DFT results

Compound, Method, Shortest distance across [Å], Interface dipole [eV]
orthorhombic nickel monosilicide (001) grown on antiperovskite Na3OCl(100), r2SCAN+rVV10, 1.67, 2.40